| compound | symmetry | theory | VBM-referenced Fermi energy at the hole-doping limit [eV] | EC − EF at the n-type doping limit [eV] | larger of the n-type and p-type doping limits [eV] |
|---|---|---|---|---|---|
| samarium sesquitelluride | Immm | the study of doping limits (r2SCAN+rVV10, against HSE06's band edges) | 0.62 | -0.66 | 0.62 |